{"compound": "trigonal Cs3SrHg2F9", "space_group": "P-3m1, #164", "method": "r2SCAN", "mh* (ab plane) [m_0]": 2.1, "effective hole mass along the crystallographic c axis [m_0]": 2.3}
{"compound": "monoclinic Sr3Co2RhO9", "space_group": "C2, #5", "method": "r²SCAN+U", "mh at 3° to [100] [m_0]": 4.3, "b-axis hole effective mass [m_0]": 4.8, "effective mass of holes at 3° to the ab-plane normal [m_0]": 14}
{"compound": "GdPSe2S2", "space_group": "P-1", "method": "r²SCAN+rVV10", "m*h,a [m_0]": 0.67, "hole mass mh at 12 degrees from [011] [m_0]": 2.4, "hole mass mh at 17 degrees from [01−1] [m_0]": 7.5}
{"compound": "trigonal LiBaPO4", "space_group": "P31c, #159", "method": "r2SCAN", "mh* (ab plane) [m_0]": 4.5, "effective hole mass along the crystallographic c axis [m_0]": 1.6}
{"compound": "trigonal Na2SnTeO6", "space_group": "P-31c, #163", "method": "r2SCAN", "mh* (ab plane) [m_0]": 9.5, "effective hole mass along the crystallographic c axis [m_0]": 47}
{"compound": "orthorhombic ZnTe2O5", "space_group": "Pbcn, #60", "method": "r2SCAN", "effective hole mass along the crystallographic c axis [m_0]": 0.35, "b-axis hole effective mass [m_0]": 1.1, "m*h,a [m_0]": 1.4}
{"compound": "Ba2Ti6O11N2", "space_group": "Cm", "method": "r2SCAN", "b-axis hole effective mass [m_0]": 2.3, "mh at 5° to [100] [m_0]": 14, "effective mass of holes at 5° to the ab-plane normal [m_0]": 48}
{"compound": "monoclinic Ba3In2Se6", "space_group": "C2/c, #15", "method": "r²SCAN+rVV10", "mh* (10° from c) [m_0]": 0.95, "effective mass of holes at 10° to the bc-plane normal [m_0]": 3.4, "b-axis hole effective mass [m_0]": 3.9}
{"compound": "monoclinic K2ZrF6", "space_group": "C2/c, #15", "method": "r2SCAN", "b-axis hole effective mass [m_0]": 7.2, "hole effective mass perpendicular to the bc plane [m_0]": 12}
{"compound": "monoclinic Rb2La2PaS6", "space_group": "C2/m, #12", "method": "r²SCAN+rVV10", "mh at 3° to [100] [m_0]": 30, "b-axis hole effective mass [m_0]": 48}
{"compound": "tetragonal ordered Sr0.8Ca0.2O", "space_group": "I4/m, #87", "method": "r2SCAN", "mh* (ab plane) [m_0]": 1.5, "effective hole mass along the crystallographic c axis [m_0]": 1.6}
{"compound": "triclinic C9H14N3O10S3Tb", "space_group": "P-1, #2", "method": "r²SCAN+rVV10", "hole mass mh at 20 degrees from [110] [m_0]": 3.7, "mh at 20° to [100] [m_0]": 19}
{"compound": "monoclinic YAlSe3", "space_group": "Pm, #6", "method": "r²SCAN+rVV10", "b-axis hole effective mass [m_0]": 0.25, "mh* (2° from c) [m_0]": 9.7}
{"compound": "trigonal PbFeNpO6", "space_group": "P-31c, #163", "method": "r²SCAN+U", "mh* (ab plane) [m_0]": 3.7, "effective hole mass along the crystallographic c axis [m_0]": 1.5}
{"compound": "trigonal KIrIO6", "space_group": "P312, #149", "method": "r2SCAN", "mh* (ab plane) [m_0]": 2.4, "effective hole mass along the crystallographic c axis [m_0]": 11}
{"compound": "orthorhombic CsRb2Cl3", "space_group": "Immm, #71", "method": "r²SCAN+rVV10", "b-axis hole effective mass [m_0]": 0.81, "m*h,a [m_0]": 17, "effective hole mass along the crystallographic c axis [m_0]": 20}
{"compound": "NH4FeBr3", "space_group": "P1", "method": "r²SCAN+U+rVV10", "effective mass of holes at 6° to the bc-plane normal [m_0]": 33}
{"compound": "trigonal SrZnMnF6", "space_group": "P312, #149", "method": "r²SCAN+U", "mh* (ab plane) [m_0]": 23, "effective hole mass along the crystallographic c axis [m_0]": 33}
{"compound": "Ca2GeSe4", "space_group": "Ama2", "method": "r²SCAN+rVV10", "m*h,a [m_0]": 0.70, "b-axis hole effective mass [m_0]": 1.0, "effective hole mass along the crystallographic c axis [m_0]": 4.3}
{"compound": "monoclinic Ba8FeNb6O24", "space_group": "C2/m, #12", "method": "r²SCAN+U", "m*h,a [m_0]": 3.7, "b-axis hole effective mass [m_0]": 11}
{"compound": "trigonal TlCdSbCl6", "space_group": "P312, #149", "method": "r²SCAN+rVV10", "mh* (ab plane) [m_0]": 2.1, "effective hole mass along the crystallographic c axis [m_0]": 1.8}
{"compound": "monoclinic WO3", "space_group": "P21/c, #14", "method": "r2SCAN", "b-axis hole effective mass [m_0]": 1.6, "m*h,a [m_0]": 2.8, "hole effective mass perpendicular to the ab plane [m_0]": 29}
{"compound": "tetragonal BaSm2Sc2O7", "space_group": "P42/mnm, #136", "method": "r2SCAN", "mh* (ab plane) [m_0]": 5.3, "effective hole mass along the crystallographic c axis [m_0]": 2.5}
{"compound": "trigonal CsSc3(SeO3)2F6", "space_group": "P-3m1, #164", "method": "r2SCAN", "mh* (ab plane) [m_0]": 5.1}
{"compound": "triclinic C22H30MnN12O8", "space_group": "P-1, #2", "method": "r²SCAN+rVV10", "b-axis hole effective mass [m_0]": 24}
{"compound": "monoclinic CaCoF5", "space_group": "P21/c, #14", "method": "r²SCAN+U", "b-axis hole effective mass [m_0]": 24, "hole mass mh at 19 degrees from [101] [m_0]": 27, "effective mass of holes in the [10−1] direction [m_0]": 49}
{"compound": "CeFeI6", "space_group": "P-31m", "method": "r²SCAN+U+rVV10", "mh* (ab plane) [m_0]": 1.4, "effective hole mass along the crystallographic c axis [m_0]": 1.4}
{"compound": "tetragonal Sr3Mn2O7", "space_group": "I4/mmm, #139", "method": "r²SCAN+U", "mh* (ab plane) [m_0]": 3.2, "effective hole mass along the crystallographic c axis [m_0]": 2.1}
{"compound": "tetragonal FeBeSi", "space_group": "I4mm, #107", "method": "r2SCAN", "mh* (ab plane) [m_0]": 0.59, "effective hole mass along the crystallographic c axis [m_0]": 0.27}
{"compound": "monoclinic ScGa2MoO6", "space_group": "C2/c, #15", "method": "r²SCAN+U", "mh* (3° from c) [m_0]": 4.6, "effective mass of holes at 3° to the bc-plane normal [m_0]": 5.9, "b-axis hole effective mass [m_0]": 6.2}
{"compound": "trigonal CsRbNbF6", "space_group": "P-31c, #163", "method": "r2SCAN", "mh* (ab plane) [m_0]": 49}
{"compound": "orthorhombic BaBeS2", "space_group": "Ama2, #40", "method": "r2SCAN", "b-axis hole effective mass [m_0]": 0.43, "m*h,a [m_0]": 3.2, "effective hole mass along the crystallographic c axis [m_0]": 4.8}